Calculations on polar orthorhombic ZrO2 (space group Pca2₁) ((111)-oriented film under -2% epitaxial (biaxial) strain, coherent switching in which polar and spacer layers interchange) with HSE06 on r2SCAN+rVV10 geometries yield a theoretical band-gap energy (at the transition state) of 5.77 eV.

With HSE06 on r2SCAN+rVV10 geometries, we obtain for a rutile cell of 8 TiO2 formula units with 2 Ti replaced with Al and 1 O atom removed ((110) layer lattice-matched by strain to RuO2, lowest in energy of the arrangements tried, Cm space group) (remark: not checked against measurements) a theoretical band-gap energy of 3.81 eV.

With r2SCAN, we obtain for zinc blende Al0.83Sc0.17N doped with 16.7% Gd on the cation sites (fully relaxed, single Al32Sc8Gd8N48 SQS) (remark: the same calculation in HSE06 missed its lab check; 4f levels left out) a theoretical band-gap energy (counting any defect levels) of 3.02 eV.

Calculations on the non-polar Pbcn phase of Hf0.5Zr0.5O2 with 6.25% of the cations replaced by Ce (epitaxially strained to the (111) plane of the polar phase at +2% biaxial strain, in its own lowest-energy orientation, single Hf15Zr15Ce2O64 SQS) with HSE06 on r2SCAN+rVV10 geometries (remark: not checked against measurements) yield a theoretical band-gap energy (counting any defect levels) of 4.02 eV.

With PBEsol, we obtain for a rutile cell of 8 TiO2 formula units with 2 Ti replaced with Sc and 1 O atom removed ((110) layer lattice-matched by strain to SnO2, lowest in energy of the arrangements tried, Cm space group) (remark: not checked against measurements; for one orientation of the dopants) a theoretical band-gap energy of 2.18 eV.

With HSE06 on r2SCAN+rVV10 geometries, we obtain for Gd-doped anatase TiO2 with 2 Gd substituting for Ti and 1 oxygen vacancy per 12 formula units (most stable of the configurations tested, unstressed, P1 space group) (remark: not checked against measurements; the anatase cell is partly reconstructed; 4f levels left out) a theoretical band-gap energy of 4.23 eV.

Calculations on Sr:HfO2 in the antipolar Pbca phase, 3.12 cation% Sr, with compensating V_O on 1.56% of O sites (epitaxially strained to the (111) plane of the polar phase at 0% biaxial strain, in its own lowest-energy orientation, single Hf31SrO63 SQS) with HSE06 on r2SCAN+rVV10 geometries (remark: not checked against measurements) yield a theoretical band-gap energy (counting any defect levels) of 5.91 eV.

Calculations on antipolar orthorhombic Hf0.5Zr0.5O2 (Pbca) with 3.12% of the cations replaced by Ta and 1.56% of the anions by N (fully relaxed, single Zr16Hf15TaO63N SQS) with PBEsol (remark: not checked against measurements) yield a theoretical band-gap energy (counting any defect levels) of 3.61 eV.

With HSE06 on r2SCAN+rVV10 geometries, we obtain for wurtzite AlN with La on 8.33% of the cation sites ((0001) film at -1% biaxial strain, one quasi-random Al44La4N48 cell, uniform polarization reversal through the layered hexagonal structure) a theoretical band-gap energy (at the transition state) of 3.83 eV.

Calculations on a 4-layer stack of BN in Ab Bc Ca Ac stacking (stacking written from the bottom layer up, anion sites capitalized) with HSE06 on r2SCAN+rVV10 geometries (remark: not checked against measurements) yield a theoretical band-gap energy of 5.41 eV.

With HSE06 on r2SCAN+rVV10 geometries, we obtain for Be:Hf0.5Zr0.5O2 in the antipolar Pbca phase, 6.25 cation% Be, with compensating V_O on 3.12% of O sites (fully relaxed, single Hf15Zr15Be2O62 SQS) (remark: not checked against measurements) a theoretical band-gap energy (counting any defect levels) of 5.41 eV.

With r2SCAN+rVV10, we obtain for wurtzite AlN with Be on 8.33% of the cation sites and Zr on 8.33% of the cation sites (stress-free, one quasi-random Al40Be4Zr4N48 cell) (remark: the same calculation in HSE06 missed its lab check) a theoretical band-gap energy (counting any defect levels) of 3.07 eV.